Simulation summary

Hf₂MnRh, film with its surfaces parallel to the (110) planes, about 9 Å thick, with iron in place of the outermost manganese
functional: r²SCAN
remark: doubtful
WF: 4.28 eV

Hf2Au8Zn (space group Immm), (001) surface, 12.7 Å film
functional: N12
WF: 3.97 eV

SrScHfPt₂ (space group I4̄m2), (100) surface plane, 4.5 Å thick film
functional: GGA-PBEsol
WF: 3.09 eV

VMoN₂ (space group P6̄m2), (112̄0) surface plane, 7.0 Å thick film
functional: r2SCAN+D3(BJ)-ATM
WF: 4.43 eV

Ti₃Mo₂Zn, film with its surfaces parallel to the (101) planes, roughly 9 Å in thickness, corresponding to a {310} face of the cubic parent
functional: SCAN+rVV10
WF: 3.48 eV

Fe2Ga2S5, Al substituting for Fe in a sheet, 1 in 8
functional: GGA-PBEsol
remark: not the ground state; doubtful
WF: 4.16 eV

Ti3VC2P2 (space group P3m1), (11-20) surface, 7.8 Å film
functional: MGGAC
WF: 4.32 eV

CaMg2Y3 (space group P4/mmm), (110) surface, 5.3 Å film
functional: GGA-PBEsol
WF: 3.24 eV